DFT results

Q: What does r2SCAN+rVV10 give for Rb3Pb2NpS6 in #12?
A: The largest sphere-integrated spin magnetisation is 2.42 Bohr magnetons.

Task: estimate the DFT (r2SCAN) result for La2MnPt7P3 in I-4m2.
Answer: largest sphere-integrated spin magnetisation 4.33 Bohr magnetons

Task: estimate the DFT (r2SCAN) result for ScCrB4 in #55.
Answer: largest sphere-integrated spin magnetisation 1.43 Bohr magnetons and energy by which the best altermagnetic configuration is favored over the best non-altermagnetic one -155 meV per magnetic atom

Task: estimate the DFT (r2SCAN) result for Sr8Mn2FeN8 in #12.
Answer: largest sphere-integrated spin magnetisation 2.50 Bohr magnetons

Task: estimate the r2SCAN+U result for YMoO4 in #15.
Answer: largest sphere-integrated spin magnetisation 0.49 Bohr magnetons

Q: What does DFT (r2SCAN) give for Ti4NbPt5 in P4/mmm?
A: The largest sphere-integrated spin magnetisation is 0.62 Bohr magnetons.

Q: What does r2SCAN+U give for Cu6MgOF11 in #1?
A: The largest sphere-integrated spin magnetisation is 0.79 Bohr magnetons.

Q: What does r2SCAN+rVV10 give for Rb3Bi2PuS6 in C2/m?
A: The largest sphere-integrated spin magnetisation is 4.75 Bohr magnetons.

Task: estimate the DFT (r2SCAN) result for LaFe2Ga9 in #191.
Answer: largest sphere-integrated spin magnetisation 1.20 Bohr magnetons

Task: estimate the r2SCAN+U result for Sr2InUO6 in #14.
Answer: largest sphere-integrated spin magnetisation 0.89 Bohr magnetons, avg. spin splitting (VBM − 1 eV to VBM) 0.000 eV, average spin splitting in the lowest 1 eV of unoccupied states 0.006 eV and energy by which the best altermagnetic configuration is favored over the best non-altermagnetic one -0.1 meV per magnetic atom

Task: estimate the DFT (r2SCAN) result for CaRh3Cu2 in #191.
Answer: largest sphere-integrated spin magnetisation 0.48 Bohr magnetons

Task: estimate the r2SCAN+rVV10 result for Na3Ce2ScSe6 in #12.
Answer: largest sphere-integrated spin magnetisation 1.01 Bohr magnetons

Task: estimate the DFT (r2SCAN) result for Co2MoGa in #123.
Answer: largest sphere-integrated spin magnetisation 1.31 Bohr magnetons

Task: estimate the DFT (r2SCAN) result for FeCu3Al4 in #123.
Answer: largest sphere-integrated spin magnetisation 0.94 Bohr magnetons

Q: What does r2SCAN+U give for NaCr3O8 in C2/m?
A: The largest sphere-integrated spin magnetisation is 2.32 Bohr magnetons.

Task: estimate the r2SCAN+rVV10 result for Au2RuF8 in #2.
Answer: largest sphere-integrated spin magnetisation 1.44 Bohr magnetons